First-principles data

Compound  Symmetry  Case  Functional  Remark  Result
Al5GaSb6  Cm  (010) surface, 13.2 Å film  SevenNet-l3i5 (machine-learned potential)  -  specific surface energy 0.5 J/m2
TiVO4  Pc  -  MACE-MPA-0 (machine-learned potential)  without LO-TO splitting  highest optical phonon frequency at Γ 745 cm^-1
hexagonal sodium thorium fluoride Na2ThF6  P-62m  neutral Th antisite on the Na site, 27-atom host supercell, chemical potentials taken from the elemental phases  MACE-MPA-0 (machine-learned potential)  -  formation enthalpy 4.3 eV
alpha-YbH2  -  (100) face, 11.3 Å thick  PET-OMat-S (machine-learned potential)  -  specific surface energy 0.4 J/m2